Computed values

| Formula | Case | Functional | Remark | Stable charge with the Fermi level at the VBM of amorphous In2O3 [e] | Stable charge with the Fermi level at the CBM of amorphous In2O3 [e] |
|---|---|---|---|---|---|
| indium vacancy near the a-HfO2/a-In2O3 interface | 3.0 Å deep in a-In2O3, measured from interface 1 | HISS | one site in one model; shallow levels aren't counted; includes a wider rearrangement of the stack | 3 | -3 |